First-principles data

1. TiSnO3 in I4/m: r²SCAN+rVV10 (remark: has imaginary modes) frequency of the most unstable phonon mode -45 cm⁻¹, ω_max 835 cm⁻¹
2. Na2Cu2Si4O11·2H2O in P-1: r2SCAN (remark: has imaginary modes) frequency of the most unstable phonon mode -90 cm⁻¹, ω_max 3821 cm⁻¹, zone-center wavenumber νLO of the highest longitudinal mode 3821 cm⁻¹
3. AgSeS2O8 in C2/m: r²SCAN+rVV10 (remark: has imaginary modes) frequency of the most unstable phonon mode -185 cm⁻¹, ω_max 1327 cm⁻¹
4. Bi3SbS6 in Cmc21: r²SCAN+rVV10 (remark: has imaginary modes) frequency of the most unstable phonon mode -41 cm⁻¹, ω_max 330 cm⁻¹, zone-center wavenumber νLO of the highest longitudinal mode 328 cm⁻¹